Compound, Symmetry, Theory, V/N [Å^3/atom]
GaAl5P5As, Pmm2, DFT (r2SCAN), 20.9
In4Ag2Au, C2/m, PET-OMAD-S (machine-learned potential), 21.8